formula; space group; functional; nearest-neighbour bond length d(P–O) [Å]; nearest-neighbour bond length d(Er–F) [Å]; nearest-neighbour bond length d(Na–F) [Å]
NaErPO4F; C2/m; r2SCAN; 1.53; 2.23; 2.42